Simulation summary

DFT-PBEsol run on rhombohedral SnSi4 (space group R3m, #160), (0001) plane strained biaxially by +0.75% finished: strain energy per atom = 1.249 meV per atom, average in-plane stress (σ_xx + σ_yy)/2 (tensile > 0) = 1.196 GPa